First-principles data

Formula & Symmetry & Theory & Atomic volume [Å^3/atom] \\
\hline
Co3Ge2Te2 & R-3m & GGA-PBEsol & 16.2 \\